First-principles data

According to ωB97M-V//ωB97X-D3(BJ), dissociative electron attachment to gas-phase PtBr(CO) producing PtBr⁻ and CO (remark: not checked against measurements; includes a large, rough spin-orbit shift) has a thermodynamic energy threshold E_thr at 0 K of 0.34 eV.
According to ωB97X-D3(BJ), gaseous InMe(OH)2 (name: dihydroxo(methyl)indium) has an In-C internuclear distance of 2.114 Å, a distance from the indium centre to a ligand oxygen atom of 1.990 Å, a θ(C–In–O) of 124 deg and a ∠O–In–O of 112 deg.
According to optB88-vdW//rev-vdW-DF2, the reaction CHCC* → CH* + C2* on Si-terminated C49-TiSi2(021) (axes a < c < b) (remark: the same calculation in rev-vdW-DF2 missed its lab check) has a barrier height from the adsorbed reactant to the transition state of 1.51 eV.
At the PBE0-D3(BJ)//ωB97X-D3(BJ) level, gaseous GeFCl3 (name: trichlorofluorogermane) shows a vertical ionization energy of 11.85 eV.
At the binary-encounter-Bethe (BEB) theory on Hartree-Fock orbitals with an ωB97M-V threshold level, gaseous AlMeF2 (name: difluoro(methyl)aluminium) (remark: not checked against measurements) shows a total cross section for ionization by electron impact at 12 eV of 0.00119 Å², a total cross section for ionization by electron impact at 15 eV of 0.276 Å², a total cross section for ionization by electron impact at 20 eV of 1.44 Å², a total cross section for ionization by electron impact at 30 eV of 3.77 Å², a total cross section for ionization by electron impact at 50 eV of 5.97 Å² and a total cross section for ionization by electron impact at 70 eV of 6.70 Å².
According to ωB97M-V//r²SCAN+rVV10, the reaction Ge2H6 → Ge2H5* + H* (with the H going to the surface's N or O, opening one of the surface's Si-N bonds) on a-Si2N2O with mixed termination (1.7 NH2 + 3.4 OH + 3.4 NH per nm²) (in-plane cell area 1.18 nm²) (remark: not checked against measurements; its edge-sharing tetrahedra may be unusually reactive; one patch of a glass that a learned potential made; the slab has a lower form) has a reaction energy to the adsorbed products, relative to the separated reactants of -0.04 eV.
According to rev-vdW-DF2, HCN on the mixed cobalt/silicon-terminated CoSi (100) surface has a vibrational zero-point energy change accompanying adsorption of 0.06 eV, a net atoms-in-molecules (AIM) charge of the adsorbate of -0.74 e, a Δφ on adsorption at 1.17 nm² per adsorbate of -0.35 eV and a highest harmonic vibrational frequency of the adsorbate of 3061 1/cm.
According to HSE06, vanadium substituting for Zn in ZnO (zinc(II) oxide) (charge +2, spin 1/2, about Cs symmetry, nucleus: V with 4 O at 1.80 to 1.82 Å, part of the defect and with the most spin) has a local spin population from Voronoi analysis of 0.944 electrons, a spin-up minus spin-down s occupation in the atom's PAW sphere of 0.006 electrons, a net p-electron spin within the atom's projector augmented-wave sphere of 0.004 electrons and a d-orbital spin population in the atom's PAW sphere of 0.937 electrons.
At the PBEsol ΔSCF on r²SCAN geometries level, an O atom (bonded to 4 Al at 1.78 to 1.95 Å; 3.3 Å into the amorphous Al2O3 from the electrode's outer plane) in a stack of amorphous Al2O3 between W(110) electrodes with 6.2 more O per nm² (remark: atoms' shifts narrowly missed their lab check; one small model of the interface; the stack has a lower, rebuilt form; the shift's zero is unsure by a few tenths of an eV) shows an O 1s BE shift (reference: mean peak position in amorphous Al2O3, 3–5.5 Å from the metal) of 0.38 eV, an O 1s binding energy shift due to initial-state effects, relative to the mean over O atoms in the amorphous Al2O3 lying 3 to 5.5 Å from the metal of 0.62 eV and a screening contribution to the O 1s binding energy shift relative to the average at 3–5.5 Å from the metal in amorphous Al2O3 of -0.24 eV.
At the LAK on r²SCAN geometries level, an O atom (bonded to 2 In and 1 Zn; 3.16 Å from the defect) at interstitial H (charge -1; as H on metal; nearest metals Zn at 1.7 Å, In at 1.8 Å, Ga at 3.0 Å, Zn at 3.0 Å and Ga at 3.5 Å) in amorphous InGaZnO4 (cooled at 270 K/ps) (remark: such values missed their lab check; a learned potential made the glass; usually not the lowest form at this charge) shows a ¹⁷O NMR quadrupolar coupling parameter C_Q of 5.14 MHz.
At the harmonic transition-state theory on r²SCAN+rVV10//rev-vdW-DF2 level, splitting of RuO(C2H5)F3* into co-products RuOF3* and C2H5* on the (0001) face of ruthenium (remark: the same calculation in rev-vdW-DF2 missed its lab check on barriers; further bonds break past the saddle) shows a log₁₀ of the forward rate constant k_f (s⁻¹) at 200 °C of 6.9, a log₁₀ of the forward rate constant k_f (s⁻¹) at 300 °C of 8.0, a log₁₀ of the forward rate constant k_f (s⁻¹) at 400 °C of 8.8 and a common logarithm of the rate constant of the back reaction in s⁻¹ per site, at 300 °C and unit coverages of 5.7.
At the transition-state theory on rev-vdW-DF2//r²SCAN+rVV10 level, butanethiol adsorbed on chlorinated monoclinic HfO2(-111) surface with 2.3 terminal and 6.9 bridging Cl atoms per nm² (in-plane cell area 1.31 nm², pressure of the gas 10 Pa) (remark: not checked against measurements; includes the strain of a crowded layer) shows a log10 of the equilibrium fractional coverage by the intact molecule at 250 °C, ignoring reactions of -9.0.
According to r²SCAN, an O vacancy near the interface of amorphous Al2O3 on amorphous In3GaZn2O8 (1.3 Å into the amorphous In3GaZn2O8 from interface 1, total charge 0, reaction: the O vacancy + H2 → 2 H on its cations) (remark: one path at one site in one model; not checked against measurements) has an energy change from the isolated neutral site and gaseous H2 to the initial state of 0.24 eV, an E_TS − E(site⁰) − E(H2, gas) of 0.85 eV and an E_FS relative to neutral site + H2(g) of -0.47 eV.
According to r²SCAN+rVV10, the reaction AsCl3(g) → AsCl2* + Cl* (dissociative adsorption) at the two atoms of one dimer (bare Si and bare Si) on otherwise Cl-covered Si(001)-2×1 (2.36 nm² cell) has a d(As-Si) of the new bond, product of 2.47 Å and a d(Cl-Si) of the new bond, product of 2.06 Å.
According to ωB97X-D3(BJ), the transition state of the gas-phase reaction Hf(CH3)2Cp2 + Si(OH)(OSiH3)3 → Hf(CH3)Cp2(OH) + Si(CH3)(OSiH3)3 (singlet path; second reactant: a molecular model of a lone silanol; surface modeled: silica) has a modulus of the imaginary frequency ω‡ of 223 1/cm and a sum of Hirshfeld charges on the atoms of the first reactant of 0.06 e.
According to ωB97M-V//ωB97X-D3(BJ), the gas-phase reaction HN(CH3)2 + Si(CH3)(OSiH3)3 → CH4 + Si(OSiH3)3(N(CH3)2) (second reactant: a molecular model of a methyl; surface modeled: a low-k organosilicate) (remark: not checked against measurements) has an enthalpy of activation at 298 K (singlet pathway, from separated reactants) of 169.0 kJ mol⁻¹.
According to ωB97X-D3(BJ), the reactant complex of the gas-phase reaction CH3CH2OH + Si(O)(OSiH3)3 → CH2CH2OH + Si(OH)(OSiH3)3 (doublet; second reactant: a molecular model of a non-bridging oxygen, which is an Si-O radical; surface modeled: silica) has an entropy change from the isolated reactants at 298 K and 1 bar of -194.9 J/(mol K), a sum of Hirshfeld charges on the atoms of the first reactant of 0.19 e and an integrated spin density on the atoms of reactant 1 of 0.09.
At the r²SCAN+rVV10 level, the band of the Mo-Cl stretch of Cl bonded to Mo (mixed with the skeletal bend at Mo bonded to three Cl and two O; one mode per cell) at the reacting site after the step O-H* + O-MoCl4* → (O)2MoCl3* + HCl (earlier: MoCl5 binds at O-H and loses Cl as HCl) on SiO2 (amorphous, surface OH: 4.1 nm⁻²) (1.5 nm² per periodic cell) (remark: not checked against measurements; one small patch, and a learned potential made the glass; the product may have lower forms; less sure, as it couples to atoms that were held) shows a per-cell infrared absorption intensity for light polarized normal to the surface of 46 km/mol.
According to LAK on r²SCAN geometries, ZnO (P63mc) with Al on 1.39% of the Zn sites (5.9×10²⁰ cm⁻³) (periodic array of neutral dopants, at the undoped r2SCAN lattice, no spin-orbit coupling) (remark: not checked against measurements) has an E_v(doped) − E_v(undoped) for the lowest sublevel of the split edge of -0.280 eV, a spectral weight carried by the lowest component of the split valence band maximum of 12 %, a doping shift ΔE_v of the second-lowest-energy component of the split VB edge of 0.008 eV and a spectral weight carried by the second-lowest component of the split valence band maximum of 83 %.
At the r²SCAN+rVV10 level, a Si atom (in C2H6NSi; bonded to N, and to 3 Rh of the surface) of reacted SiH3(NMe2) (split into C2H6NSi (on Rh) and 3 × H (on Rh)) on clean Rh(111) (adsorbate coverage of 1.01 per nm²) (remark: other products may be lower) shows a d(Si–N) of 1.69 Å, a distance from Si to the nearest surface Rh atom of 2.26 Å, a longest Si–Rh bond length to the surface of 2.30 Å and a perpendicular height above the outermost heavy atom of the adsorbate-free substrate of 1.7 Å.
At the r²SCAN+rVV10 level, anatase TiO2 with 2 In for Ti and 1 O vacancy in 8 formula units (lowest arrangement found, stress-free, space group P1) (remark: not checked against measurements; the anatase cell is probably only metastable; the anatase cell is partly reconstructed) shows an O contribution to the valence band maximum of 0.93 and a relative contribution of Ti orbitals to the CB edge of 0.95.
According to rev-vdW-DF2 on r²SCAN+rVV10 geometries, one triplet O2 molecule in organosilicate glass (SiCOH) with 25% of the bridging O atoms replaced by CH2 (Si32C16O48H32 supercell) (remark: not checked against measurements; the glass is a bond-switching model; the search can miss sites where the gas takes an electron or reacts) has a median E_a for permeation (highest transition state on the easiest route through the glass vs. the free gas, n = 5 cells) of 0.55 eV and a median migration energy E_m of 5 model cells (deepest site to the peak of the lowest-barrier path across the glass) of 0.81 eV.
According to HSE06, F substituting for O (F_O) in θ-aluminum oxide in No. 12 (charge 0, spin 1/2, on the O site with 3 Al at a mean 1.79 Å, about Cs symmetry, nucleus: Al with 6 O at 1.87 to 2.00 Å, 3.35 Å from the atom with the most spin, mean of 2 alike) (remark: this charge is never the stable one; the isotropic part lacks core polarization) has an aluminum-27 A-tensor principal value closest to zero of 17.0 MHz, an intermediate-magnitude principal value of the ²⁷Al hyperfine tensor of 17.1 MHz and a largest-magnitude principal component of A(²⁷Al) of 20.2 MHz.
According to RPBE//rev-vdW-DF2, the surface reaction CH3CH(CH3)O* → CH3C(CH3)O* + H* on the Al-terminated γ-TiAl(110) surface has a barrier height from the adsorbed reactant to the transition state of 1.98 eV.
At the HSE06 on r²SCAN+rVV10 geometries level, a free-standing (110) film of 8 cation layers cut from polar orthorhombic (Pca21) ZrO2 (polar axis c, with 1 HF taken up on each face per 37 Å² cell) (remark: this method missed its lab check; sensitive to the arrangement of H; the k-mesh can miss a band edge) shows an ionisation energy from the bulk band edge (mean of both faces) of 8.29 eV.
At the r²SCAN+rVV10//rev-vdW-DF2 level, N(CH3)2 adlayer on the Mo(110) surface (slab cell with a surface area of 1.12 nm²) (remark: a forced packing, past saturation) shows an average formation energy per adsorbate at a coverage of 6.2 nm⁻², relative to gas-phase CH4, NH3 and H2 of 1.51 eV.
According to RPBE//rev-vdW-DF2, Si-terminated Mo5Si3(110) with an adsorbed Br atom (remark: the same calculation in rev-vdW-DF2 missed its lab check on binding energies) has a G_ads (harmonic), 10 Pa, 200 °C of -1.89 eV, a G_ads (harmonic), 10 Pa, 300 °C of -1.68 eV and a G_ads (harmonic), 10 Pa, 400 °C of -1.48 eV.
According to r²SCAN+rVV10, the reaction RuCpEt(CO)2 → Ru(C5H5)Et(CO)* + CO* (RuCpEt(CO)2 = dicarbonyl(cyclopentadienyl)(ethyl)ruthenium) on clean Cu(111) (in-plane cell area 0.88 nm²) has a partial charge of the reacting Cu atom at the transition state from Bader analysis of 0.13 e, a partial charge of the reacting Ru atom at the transition state from Bader analysis of 0.67 e and a partial charge of the reacting C atom at the transition state from Bader analysis of 0.77 e.
At the r²SCAN+rVV10 level, a bilayer of WSSe (S-W-Se from the bottom) on WSSe (Se-W-S from the bottom) midway between AbA BaB and AbA CbC stacking (sites labeled bottom to top, uppercase for anions and lowercase for cations) (remark: not checked against measurements) shows a stacking energy relative to AbA BaB of 19.03 meV per unit cell and a vertical distance between the nearest atomic planes of adjacent layers of 3.231 Å.
According to HSE06+D3(BJ)//r²SCAN+rVV10, Ir_2 cluster supported on a MoTe2 monolayer (unreacted adsorbed state) (remark: the same calculation in r2SCAN+rVV10 missed its lab check; rests on an intact structure that is metastable against reacting with the surface) has an energy of the heaped or upright form less the flat-lying form of 0.30 eV.
According to ωB97X-D3(BJ), gaseous SiMeF2⁻ (singlet, anion of: difluoro(methyl)silicon) has a Hirshfeld partial charge on silicon of -0.10 e, a charge on the methyl ligand from Hirshfeld population analysis of -0.29 e and a net charge on each F atom from Hirshfeld population analysis of -0.30 e.
At the HISS level, self-trapped holes (a peroxide at charge +2) in amorphous In-Zn oxide (In:Zn = 1:5) (on atoms within a few Å of an O site at the top of the valence band, originally bonded to Zn at 1.93 Å, Zn at 1.94 Å, Zn at 1.97 Å, Zn at 2.49 Å) (remark: a learned potential made the glass; not checked against measurements, and a related check on crystals missed; a single hole may be bound too weakly; one site in one model) shows a double donor level (2+/+) below E_c of 0.95 eV, a donor level (+/0) below E_c of 2.32 eV, a double donor level (2+/+) above E_v of 1.92 eV and a donor level (+/0) above E_v of 0.55 eV.